Calculated properties

| Crystal | Space group | System | Theory | Remark | Result |
|---|---|---|---|---|---|
| rutile TiO₂ | - | Os incorporated on the Ti sublattice, charge -1, spin 1/2, about C2h symmetry, nucleus: O with 3 Ti at 1.92 to 2.03 Å, 4.09 Å from the atom with the most spin, mean of 4 alike | HSE06 hybrid DFT | - | ¹⁷O A_iso -0.33 MHz; electron–nuclear dipolar coupling constant T for ¹⁷O (A∥ = A_iso + 2T) -0.26 MHz; Voronoi spin population of the atom 0.001 electrons; p contribution to the site's PAW-sphere spin magnetisation 0.001 electrons |
| otherwise Cl-saturated Ge(001)(2×1) | - | reaction SiH3Cl(g) → SiH3* + Cl* (dissociative adsorption) at the two atoms of one dimer (bare Ge and bare Ge), 2.56 nm² cell | rev-vdW-DF2//r2SCAN+rVV10 | r2SCAN+rVV10 missed its lab check on barriers | forward reaction barrier from the adsorbed state 0.72 eV; apparent activation energy (TS relative to the separated reactants) 0.05 eV; energy barrier of the reverse step 1.25 eV |
| bare Al(111) | - | ordered monolayer of the phosphonic acid C12H27O3P (R-PO(OH)2 → RPO3H* + ½ H2, R = dodecyl), 4.15 molecules per nm², 2 per cell | BEEF-vdW on rev-vdW-DF2 geometries | not checked against measurements; a thicker slab binds a little more weakly | average reaction energy per adsorbate (uncoated surface and gas as reference, negative = favourable) -2.97 eV |
| organosilicate glass (SiCOH) with one methyl group to three Si (modelled as Si30C10O55H30) | - | reaction Si-O + CH3OH → Si-OCH3 + H-O of one molecule with one Si-O bond, at one 1.62 Å bond picked for a low transition state, with the attacked Si bonded to 4 O, and the leaving O to 2 Si at an angle of 122° to the bond | r2SCAN on r2SCAN+rVV10 geometries | not checked against measurements; the glass is a bond-switching model | ΔE(free molecule + empty glass → pre-reaction complex) -0.33 eV |
| fluorinated wurtzite ZnO(0001), with 5.6 bridging F per nm² | - | Si atom (in C3H9Si; bonded to 3 C, and to F of the surface) of reacted SiMe3Cl (split into C3H9FSi (with F from the slab, with no bond to the surface) and Cl (on Zn)), coverage 0.92 per nm² | r2SCAN ΔSCF on r2SCAN+rVV10 geometries | not checked against measurements; the slab has an unscreened polarization field; other products may be lower | Si 2p3/2 binding energy minus that of Si bonded to 3 C and one Cl in Si(CH3)3Cl gas 0.17 eV; initial-state part of the Si 2p3/2 shift relative to Si bonded to 3 C and Cl in gaseous SiMe3Cl 0.88 eV; screening contribution to the Si 2p3/2 binding-energy shift relative to Si bonded to 3 C and Cl in chlorotrimethylsilane vapour -0.71 eV |
| elementary step HCOOH* → HCO* + OH* over Mo(110) in the presence of 2.7 preadsorbed N(CH₃)₂ species per nm² | - | 1.12 nm² cell | r2SCAN+rVV10//rev-vdW-DF2 | the same calculation in rev-vdW-DF2 missed its lab check on clean surfaces' barriers | Ea from the adsorbed reactant 0.18 eV; reverse reaction barrier with respect to separately adsorbed products 1.87 eV; change in apparent activation energy relative to the clean surface, both measured from the gas phase 0.01 eV |
| monoclinic ZrO2 | P21/c | N on O's site next to Y on Zr's site, charge +3, spin 1/2, on the O site with 3 Zr at a mean 2.09 Å, about C1 symmetry, nucleus: Y with 6 O at 2.16 to 2.35 Å, part of the defect, 3.63 Å from the atom with the most spin | DD-PBE0 on HSE06 geometries | the isotropic part lacks core polarization | ⁸⁹Y Fermi contact coupling a_iso -0.24 MHz; anisotropic ⁸⁹Y hyperfine parameter b (A∥ = a + 2b) -0.13 MHz |
| gaseous Cr(CO)4(PMe3) | - | name: tetracarbonyl(trimethylphosphine)chromium | PBE0-D3(BJ)//ωB97X-D3(BJ) | not checked against measurements; the double hybrid and the other functionals disagree | vertical ionisation energy (VIE) 7.19 eV; vertical first electron affinity 1.29 eV |
| atomic H adsorbed on Al/Ni-terminated NiAl(110) precovered with 2.4 acac per nm² | - | 1.64 nm² cell, acac: acetylacetonate | rev-vdW-DF2 | the layer rearranges into a lower form than its reference | sum of net atomic Bader charges over the adsorbate -0.43 e; Δφ on adsorption -0.02 eV; highest harmonic vibrational frequency of the adsorbate 1100 1/cm |
| S on N's site with added H near the interface of Al2O3 on GaN(0001) | - | 4.1 Å into the GaN from interface 1, the Ga face, (0001), of GaN against Al2O3 | TASK | one site in one model; a metastable level in HSE06; the same calculation in HSE06 missed its lab check | energy of the +1/0 transition level relative to the valence-band edge of GaN 0.90 eV |
| uncoated RuAl(110) substrate | - | ordered monolayer of the alcohol C12H26O (R-OH → RO* + ½ H2, R = dodecyl) | r2SCAN+rVV10 on rev-vdW-DF2 geometries | this kind of calculation missed its lab check; r2SCAN+rVV10's magnetism here may be an artefact | grafting density σ with minimum energy per molecule (σ = 3.19, 3.99 or 5.32) 3.99 molecules/nm² |
| t-ZrO₂:Nd (P42/nmc) with 6.25% Nd on the cation sublattice and 1.56% charge-compensating V_O on the O sublattice | - | clamped to the polar phase's (111) plane at +2% biaxial strain, in its own lowest orientation, one quasi-random Zr30Nd2O63 cell | DFT-LDA | not checked against measurements; the tetragonal cell is distorted, and is tetragonal only on average | average ion-clamped dielectric constant ε∞ 5.44 |
| amorphous Ga2O3 | - | O atom (bonded to 3 Ga; 3.90 Å from the defect) at an O vacancy (charge +2; the missing O was bonded to 4 Ga; nearest metals Ga at 2.1 Å, Ga at 2.1 Å, Ga at 2.3 Å, Ga at 2.4 Å and Ga at 3.1 Å) | r2SCAN meta-GGA | not checked against measurements; a learned potential made the glass; without the cell's charged background, about 0.2 eV higher per unit of positive charge; with the core hole its sign may differ | O 1s BE shift (initial state only) vs. mean O BE of the defect-free film 0.16 eV; O 1s binding energy shift in the initial-state approximation, relative to the same atom without the defect 0.24 eV |
| a-In–Ga–Zn–O with cation ratio In:Ga:Zn = 4:1:1 | - | In atom (neighbours O at 2.10, 2.14, 2.32, 2.33 and 2.44 Å; H at 1.85 Å; nearest metal In at 3.15 Å; 1.85 Å from the defect) at an O vacancy holding one H (charge +1; as H on metal; the missing O was bonded to 3 In; nearest metals In at 2.1 Å, In at 2.3 Å, In at 2.5 Å, In at 3.1 Å and In at 3.2 Å) | LAK on r2SCAN geometries | such values missed their lab check, which had only other elements; a learned potential made the glass; the sign means little, as η is near 1 | QCC C_Q for In-115 -258 MHz; electric-field-gradient (EFG) asymmetry η 0.95 |
| clean Au(111) | - | ordered monolayer of the alcohol C4H10O (R-OH → RO* + ½ H2, R = butyl), 4.58 molecules per nm², 1 per cell | rev-vdW-DF2 | not checked against measurements; without the herringbone reconstruction | average reaction energy per adsorbate (uncoated surface and gas as reference, negative = favourable) 0.56 eV; area-normalised energy of reaction between the uncoated substrate and the vapour (negative when exothermic) 2.6 eV/nm²; work function of the surface without the monolayer 5.44 eV |
| single Zr dopant replacing a host atom 0.7 Å under the Ru(101̄0) surface | - | - | RPBE on rescaled rev-vdW-DF2 geometries | the same calculation in rev-vdW-DF2 missed its lab check on pure metals | formation energy of substitutional Zr on the Ru site (referenced to the elemental solids) -1.29 eV; seg. energy (ref. like site at depth 4.6 Å, negative favors this site) -0.90 eV |
| bare β-Si3N4(10-10) | - | C atom (in a molecule with no bond to the surface; bonded to 3 H and Ga; C-Ga 1.88 Å) of intact adsorbed GaMe3, coverage 0.76 per nm² | r2SCAN+rVV10 | partly dissociated, with a bond stretched by over 18%; at best metastable, as a reacted form is lower | shortest C-H bond distance 1.09 Å; distance from C to its farthest bonded H neighbor 1.11 Å; z − z(top heavy atom of the adsorbate-free surface) 2.7 Å |
| single O atom inserted into amorphous Ir₄₅Ta₅₅ | - | mean over cells, no tunneling | RPBE + harmonic transition-state theory on rescaled r2SCAN geometries and vibrations | not checked against measurements; the glass itself settled at a site, which makes this unsure; a most stable site has a host atom moved to another place, and a lower one may have been missed; a site's energy may be too low, if the glass itself settled; for H in metallic glasses such barriers are mostly above the measured ones; a learned potential made the glass; may be off by several orders of magnitude | common logarithm of the diffusion coefficient D (m² s⁻¹) at 25 °C -41.6; common logarithm of the diffusion coefficient D (m² s⁻¹) at 100 °C -34.6; common logarithm of the diffusion coefficient D (m² s⁻¹) at 400 °C -22.1 |
| gaseous RuCpH(CO) | - | name: carbonyl(cyclopentadienyl)hydridoruthenium | binary-encounter-Bethe (BEB) theory on G0W0 levels//ωB97X-D3(BJ) | not checked against measurements | total EI cross section (50 eV) 20.9 Å²; total EI cross section (70 eV) 22.0 Å²; total EI cross section (100 eV) 21.5 Å²; total EI cross section (200 eV) 17.3 Å²; total EI cross section (500 eV) 10.3 Å²; total EI cross section (1000 eV) 6.25 Å² |
| Σ7 (321)[-111] symmetric tilt grain boundary in bcc W | - | pulled along its normal at 0 K with the lateral lattice held, 60-site bicrystal 5.5 Å across at its narrowest with boundaries 13 Å apart, 520 eV cutoff, strain counted from the clean bicrystal's length, tension positive | RPBE | not fully relaxed | normal component of stress at 15% extension 16.7 GPa; normal component of stress at 18% extension 17.4 GPa |
| amorphous indium gallium oxide with an atomic In:Ga ratio of 1:1 | - | In atom (bonded to 6 O; 3.77 Å from the defect) at an O vacancy with one H 2.1 Å away (charge -1; as H on metal; the missing O was bonded to 3 Ga; the metals nearest to the vacant site are Ga at 1.7 Å, In at 1.7 Å, Ga at 2.7 Å, Ga at 3.3 Å and Ga at 3.4 Å) | LAK on r2SCAN geometries | such values missed their lab check, which had only other elements; a learned potential made the glass; metals trap two of the electrons, and in HSE06 such forms are almost never as stable as charge +1; includes a lasting rearrangement of the glass | QCC C_Q for In-115 100 MHz |
| a shorted capacitor of tetragonal (P4mm) PbZr0.5Ti0.5O3 (001) between Ir(001) electrodes | - | 16 cation planes thick, ending in (Zr,Ti)O2 below and PbO above, ordered alloy, fcc Ir strained to fit the film, abrupt single-domain model, polarized away from the top interface, planes counted from the interface that the polarization points away from | r2SCAN+rVV10 | not checked against measurements | DOS(EF) of cation plane 7 4.3e-05 per eV per cation; DOS(EF) of cation plane 8 2.5e-06 per eV per cation; DOS(EF) of cation plane 9 5.7e-06 per eV per cation; DOS(EF) of cation plane 10 1.1e-05 per eV per cation; DOS(EF) of cation plane 11 3e-05 per eV per cation; DOS(EF) of cation plane 12 0.00021 per eV per cation |
| O-adsorbed Rh(111) (θ = 1.3 O/nm², initially adsorbate-free surface) | - | 0.75 nm² cell | r2SCAN+rVV10 | its electronic state is in doubt; r2SCAN+rVV10's magnetism here may be an artefact | number of broken back bonds per cell 0 |
| amorphous In-Zn oxide (In:Zn = 1:5) | - | O atom (neighbours Zn at 1.94 Å (which has 4 O), Zn at 1.96 Å (4 O), Zn at 2.00 Å (4 O), In at 2.20 Å (6 O)), defect-free, quenched sample 1, 1 eV broadening, energy scale calibrated to ZnO's measured peak | LAK with a full core hole on r2SCAN geometries | such values missed their lab check; a learned potential made the glass | E_onset (O K-edge, σ = 0.25 Mb) 532.39 eV; E_centroid (O K-edge XAS, 528–548 eV) 538.27 eV; energy of the 1st of 2 peaks in the oxygen K-edge X-ray absorption spectrum 534.4 eV; energy of the 2nd of 2 maxima in the oxygen K-edge X-ray absorption spectrum 544.6 eV |